gaseous SiFClBrI, name: bromochlorofluoroiodosilane | ωB97X-D3(BJ) | Hirshfeld charge on the Si atom: 0.34 e | Hirshfeld charge on the F atom: -0.18 e | Hirshfeld charge on the Cl atom: -0.08 e | Hirshfeld charge on the Br atom: -0.06 e | Hirshfeld charge on the I atom: -0.02 e
gaseous SiHF3⁺, doublet, cation of: trifluorosilane | ωB97X-D3(BJ) | Hirshfeld charge on the Si atom: 0.93 e | Hirshfeld charge on the H atom: 0.28 e | Hirshfeld charge on each F atom: -0.07 e | Hirshfeld spin population on the Si atom: 0.23 | Hirshfeld spin population on the H atom: 0.64 | Hirshfeld spin population on each F atom: 0.04
gaseous SiF3(StBu), name: (tert-butanethiolato)trifluorosilane | ωB97X-D3(BJ) | Hirshfeld charge on the Si atom: 0.52 e | Hirshfeld charge on each F atom: -0.18 e | Hirshfeld charge on the tert-butanethiolato ligand: 0.03 e
gaseous SiMe3(NMe2), name: (dimethylamino)trimethylsilane (DMATMS) | ωB97X-D3(BJ) | Hirshfeld charge on the Si atom: 0.41 e | Hirshfeld charge on each methyl ligand: -0.09 e | Hirshfeld charge on the dimethylamido ligand: -0.12 e